DFT results

P_Ge on the film side of the a-Ti0.33(Si,Ge)0.67/Si0.5Ge0.5 contact (sample 4, site 5, neighbors: 3 Ti + 2 Ge + 1 Si) by HSE06 + SOC => segregation energy relative to the bulk -1.42 eV, n-SBH change -0.0706 eV
B for Si in plane 5 (site 1, with 1 Ge and 3 Si as neighbours) at a contact of amorphous Ti0.33(Si,Ge)0.67 on Si0.5Ge0.5, sample 4 by r2SCAN (VASP, relaxed, k points: 6) => segregation energy relative to the bulk -0.302 eV, n-SBH change 0.900 eV, excess volume introduced by the dopant -11.5 Å³
Al impurity occupying Si site 5 in the amorphous Ti0.50Si0.50 contact film on Si (sample 4, neighbouring atoms: 7 Ti and 1 Si) by PET-MAD (a learned potential, unrelaxed) => segregation energy relative to the bulk 0.203 eV
Ga for Si in plane 5 (site 3, with 1 Ge and 3 Si as neighbours) at a contact of amorphous Ti0.50(Si,Ge)0.50 on Si0.5Ge0.5, wide sample 3 by r2SCAN (VASP, relaxed) => segregation energy relative to the bulk -0.101 eV, n-SBH change 0.333 eV, excess volume introduced by the dopant 1.55 Å³
substitutional Sn on Si site 3 (2 Zr and 4 Si neighbors) in layer 2 of the a-Zr0.50Si0.50/Si interface (sample 2) by PET-MAD (a learned potential, unrelaxed) => segregation energy relative to the bulk 0.136 eV
indium dopant replacing silicon at site 1 of atomic plane 3 (coordinated by 4 Si) at the interface between silicon and amorphous Ti0.33Si0.67, sample 1 by PET-MAD (a learned potential, unrelaxed) => segregation energy relative to the bulk 0.0327 eV
Se for Ge in the film (site 1, with 3 Ti, 1 Ge and 3 Si as neighbours) at a contact of amorphous Ti0.50(Si,Ge)0.50 on Si0.5Ge0.5, sample 21 by PET-MAD (a learned potential, unrelaxed) => segregation energy relative to the bulk -1.38 eV
B for Si in the film (site 2, with 4 Ti and 3 Si as neighbours) at a contact of amorphous Ti0.50Si0.50 on Si, sample 13 by PET-MAD (a learned potential, unrelaxed) => segregation energy relative to the bulk -0.276 eV
phosphorus dopant replacing silicon at site 2 of atomic plane 4 (coordinated by 4 Si) at the interface between silicon and amorphous Co0.50Si0.50, sample 1 by r2SCAN (our DFT code, unrelaxed) => segregation energy relative to the bulk -0.576 eV, n-SBH change -0.626 eV
a-Ti0.50(Si,Ge)0.50/Si0.5Ge0.5 (contact sample 15, dopant: S on Ge, plane 1, site 3, NN: 1 Ge, 3 Si) by r2SCAN (VASP, relaxed) => segregation energy relative to the bulk -1.77 eV, n-SBH change -0.507 eV, excess volume introduced by the dopant -0.00221 Å³
Sb for Ge in plane 4 (site 3, with 2 Ge and 2 Si as neighbours) at a contact of amorphous Ti0.50(Si,Ge)0.50 on Si0.5Ge0.5, sample 10 by r2SCAN (VASP, relaxed, spin orbit: False) => segregation energy relative to the bulk -0.461 eV, n-SBH change -0.507 eV, excess volume introduced by the dopant 8.02 Å³
B for Si in plane 3 (site 3, with 4 Si as neighbours) at a contact of amorphous Zr0.50Si0.50 on Si, sample 1 by r2SCAN (VASP, relaxed, force limit: 0.01) => segregation energy relative to the bulk -0.174 eV, n-SBH change 0.490 eV, excess volume introduced by the dopant -12.3 Å³
Al dopant occupying Si site 1 in layer 5 of an amorphous Ti0.33(Si,Ge)0.67 contact to Si0.5Ge0.5 (1 Ge and 3 Si nearest neighbors, sample 4) by HSE06 + SOC => segregation energy relative to the bulk -0.369 eV, n-SBH change 1.02 eV
Se for Si in the film (site 9, with 5 Ti and 1 Si as neighbours) at a contact of amorphous Ti0.50Si0.50 on Si, sample 10 by PET-MAD (a learned potential, unrelaxed) => segregation energy relative to the bulk -1.59 eV
As substituting for Si in the film (site 6, 7 Ti and 2 Si neighbors) of the amorphous Ti0.50Si0.50/Si contact (wide sample 3) by HSE06 + SOC => segregation energy relative to the bulk -0.591 eV, n-SBH change 0.00285 eV
tin dopant replacing silicon at site 1 of atomic plane 3 (coordinated by 4 Si) at the interface between silicon and amorphous Ti0.50Si0.50, wide sample 7 by r2SCAN (VASP, relaxed) => segregation energy relative to the bulk 0.128 eV, n-SBH change -0.0518 eV, excess volume introduced by the dopant 5.41 Å³
phosphorus dopant replacing silicon at site 1 of atomic plane 5 (coordinated by 4 Si) at the interface between silicon and amorphous Ti0.50Si0.50, sample 3 by HSE06 + SOC => segregation energy relative to the bulk -0.058 eV, n-SBH change -0.586 eV
sulfur dopant replacing silicon at site 6 of atomic plane 4 (coordinated by 4 Si) at the interface between silicon and amorphous Ti0.50Si0.50, wide sample 8 by HSE06 (VASP, unrelaxed) => segregation energy relative to the bulk -0.745 eV, n-SBH change -0.538 eV
antimony dopant replacing silicon at site 1 of atomic plane 2 (coordinated by 4 Si) at the interface between silicon and amorphous Ti0.50Si0.50, sample 14 by r2SCAN (VASP, relaxed) => segregation energy relative to the bulk -0.552 eV, n-SBH change -0.0209 eV, excess volume introduced by the dopant 6.23 Å³
gallium dopant replacing silicon at site 1 of atomic plane 3 (coordinated by 4 Si) at the interface between silicon and amorphous Ti0.50Si0.50, sample 7 by r2SCAN (VASP, relaxed) => segregation energy relative to the bulk -0.808 eV, n-SBH change 0.419 eV, excess volume introduced by the dopant 1.32 Å³
As dopant occupying Si site 1 in layer 4 of an amorphous Ti0.33(Si,Ge)0.67 contact to Si0.5Ge0.5 (1 Ge and 3 Si nearest neighbors, sample 4) by PET-MAD (a learned potential, unrelaxed) => segregation energy relative to the bulk 0.0315 eV
antimony dopant replacing silicon at site 1 of atomic plane 3 (coordinated by 4 Si) at the interface between silicon and amorphous Co0.50Si0.50, sample 2 by HSE06 (VASP, unrelaxed) => segregation energy relative to the bulk -0.876 eV, n-SBH change -0.925 eV
substitutional As on Ge site 3 (2 Ti and 3 Ge neighbors) in layer 1 of the a-Ti0.50Ge0.50/Ge interface (sample 1) by r2SCAN (VASP, unrelaxed) => segregation energy relative to the bulk -0.822 eV, n-SBH change -0.208 eV
P for Si in plane 1 (site 1, with 2 Pt and 2 Si as neighbours) at a contact of amorphous Pt0.50Si0.50 on Si, sample 2 by r2SCAN (our DFT code, on VASP's structure) => segregation energy relative to the bulk -0.827 eV, n-SBH change -0.137 eV